DFT results

| formula | space group | case | theory | result |
|---|---|---|---|---|
| orthorhombic CuInSb | No. 69 | - | SG4 | density of electronic states g(E) within roughly 0.2 eV on either side of the Fermi level 0.371 states/eV per atom |
| cubic ordered Ti0.5Zr0.5Zn | No. 225 | in the HfZrZn2 lattice | PBEsol | density of electronic states g(E) within roughly 0.2 eV on either side of the Fermi level 0.406 states/eV per atom; isotropically averaged Drude plasma energy 1.559 eV; direction-averaged resistivity scaling figure of merit (ρ0λ) 64.79 10⁻¹⁶ Ω m² |
| MAX-phase V2CGe | - | at 3 GPa | HSE06 | density of electronic states g(E) within roughly 0.2 eV on either side of the Fermi level 0.350 states/eV per atom |
| Ga2AlP3 | I-4m2 | +3% biaxial strain in the (001) plane | PET-OMat-S (machine-learned potential) | strain energy per atom 14.14 meV atom⁻¹; mean biaxial stress (tension positive) 3.499 GPa |